First-principles data

When the Hf₃Mn₂Ga₆(010) surface in Pmmn (HfGa₄-terminated, with Ga beneath and, on the other side, Ga-terminated, with Hf beneath) is calculated with r2SCAN, the avg. surface energy γ_s is 1.61 J/m^2 and the average isotropic surface stress (positive = tensile) is 2.1 N/m.